[ωB97X-D3(BJ)] gaseous GaCp3⁻, doublet, anion of: tris(cyclopentadienyl)gallium: shortest Ga–C bond length (central atom to ligand) = 2.142 Å, longest Ga–C distance from the central atom to a ligand = 3.560 Å, Cp–Ga–Cp bond angle = 107 °